First-principles data

Within r2SCAN+rVV10//rev-vdW-DF2, Rh(CH₂CHCH₂)₂ on the (111) surface of rhodium precovered with 3.8 iodine atoms per nm² (supercell area of 1.57 nm²) (remark: the same calculation in rev-vdW-DF2 missed its lab check on clean surfaces; the slab's lower magnetic state isn't used) is found to have an E_form (ref. Rh(s), CH₄(g), H₂(g)) of 5.96 eV.